With r²SCAN, we obtain for In<sub>3</sub>AlNP<sub>3</sub> [Cm, No. 8] an enthalpy of formation of -0.29 eV per atom.
With r²SCAN, we obtain for BeHg<sub>2</sub>Zn<sub>2</sub>Te<sub>5</sub> [R3m, No. 160] an enthalpy of formation of -0.34 eV per atom.
With r²SCAN, we obtain for Nb<sub>3</sub>IrPt<sub>2</sub> [P4/mmm, No. 123] an enthalpy of formation of -0.68 eV per atom.
Calculations on NbAg<sub>2</sub>Cu [P4/mmm, No. 123] with HSE06 yield an enthalpy of formation of 0.49 eV per atom.
Calculations on Rb<sub>2</sub>Mg<sub>2</sub>AsSb [P4mm, No. 99] with optPBE-vdW yield an enthalpy of formation of -0.68 eV per atom.
With GGA-PBEsol, we obtain for ordered Ga<sub>0.5</sub>Al<sub>0.5</sub>N [Pmm2, No. 25] an enthalpy of formation of -1.01 eV per atom.
With PET-OMAD-S (machine-learned potential), we obtain for Rh<sub>2</sub>InSn [P4/mmm, No. 123] an enthalpy of formation of -0.42 eV per atom.
With r2SCAN+D3(BJ)+SOC, we obtain for CuInCl4 [I-4] an enthalpy of formation of -1.09 eV per atom.
Calculations on Pd4Si [Cmmm] with LDA yield an enthalpy of formation of -0.47 eV per atom.
With LDA, we obtain for Mg<sub>2</sub>Zn<sub>2</sub>SeTe<sub>3</sub> [Cm, No. 8] (remark: doubtful: it includes the strain energy of another functional's geometry) an enthalpy of formation of -0.66 eV per atom.
With SevenNet-l3i5 (machine-learned potential), we obtain for RhPt<sub>2</sub>Al<sub>2</sub> [P-3m1, No. 164] an enthalpy of formation of -0.92 eV per atom.
Calculations on La<sub>2</sub>VAsO<sub>8</sub> [I-4m2, No. 119] with GGA-PBEsol yield an enthalpy of formation of -2.79 eV per atom.
With r2SCAN+rVV10, we obtain for CsRbS [P4<sub>2</sub>/mmc, No. 131] (remark: doubtful: it includes the strain energy of another functional's geometry) an enthalpy of formation of -1.26 eV per atom.
Calculations on ordered Mg<sub>0.5</sub>Hg<sub>0.5</sub>S [Cm, No. 8] with N12 yield an enthalpy of formation of -0.66 eV per atom.
With PET-MAD-S 1.6 (machine-learned potential), we obtain for Ti<sub>3</sub>VMo<sub>2</sub>Ru<sub>2</sub>N<sub>4</sub> [C2, No. 5] an enthalpy of formation of -0.78 eV per atom.
With r²SCAN, we obtain for Mg<sub>4</sub>Bi<sub>2</sub>AsPO<sub>12</sub> [Amm2, No. 38] an enthalpy of formation of -2.28 eV per atom.
Calculations on BaSrCuZn [R3m, No. 160] with HSE06 yield an enthalpy of formation of -0.13 eV per atom.
With BEEF-vdW, we obtain for BeInAlSe4 [I-4] an enthalpy of formation of -0.72 eV per atom.
With SCAN+rVV10, we obtain for RhPt<sub>3</sub> [Pmmm, No. 47] an enthalpy of formation of -0.04 eV per atom.
Calculations on Cd<sub>6</sub>ZrO<sub>8</sub> [Fm-3m, No. 225] with GGA-PBEsol yield an enthalpy of formation of -1.50 eV per atom.
Calculations on Hf<sub>2</sub>CN<sub>4</sub> [P-3m1, No. 164] with RPA@r2SCAN yield an enthalpy of formation of -1.12 eV per atom.
With r²SCAN, we obtain for Sn<sub>3</sub>Ge<sub>4</sub>C<sub>3</sub> [Cm, No. 8] an enthalpy of formation of 0.56 eV per atom.
Calculations on Li<sub>3</sub>Lu<sub>2</sub>ScPt<sub>3</sub>Pb<sub>3</sub> [Imm2, No. 44] with HSE06 yield an enthalpy of formation of -0.87 eV per atom.
With optB88-vdW, we obtain for Zn<sub>2</sub>OSe [I-42d, No. 122] (remark: doubtful: it includes the strain energy of another functional's geometry) an enthalpy of formation of -1.09 eV per atom.
With r²SCAN, we obtain for Ca<sub>4</sub>MgTe<sub>5</sub> [Immm, No. 71] an enthalpy of formation of -1.72 eV per atom.
Calculations on SrCo<sub>2</sub>Pb<sub>2</sub> [I4/mmm, No. 139] with GGA-PBEsol yield an enthalpy of formation of 0.10 eV per atom.
With HSE06, we obtain for Ta<sub>2</sub>CAs [R3m, No. 160] an enthalpy of formation of -0.68 eV per atom.
Calculations on Ag<sub>3</sub>SO<sub>4</sub>F [P-43m, No. 215] with MS-B86bl yield an enthalpy of formation of -0.72 eV per atom.
Calculations on Na<sub>2</sub>ThSnS<sub>4</sub> [P2/m, No. 10] with vdW-DF-cx (remark: doubtful: it includes the strain energy of another functional's geometry) yield an enthalpy of formation of -1.45 eV per atom.
Calculations on V<sub>4</sub>MoC<sub>4</sub> [I4/m, No. 87] with PET-MAD-S 1.6 (machine-learned potential) yield an enthalpy of formation of -0.55 eV per atom.
Calculations on La2ScAg [P4mm] with HSE06 yield an enthalpy of formation of -0.08 eV per atom.
With N12, we obtain for RbTl<sub>2</sub>TaO<sub>4</sub> [Cm, No. 8] an enthalpy of formation of -1.80 eV per atom.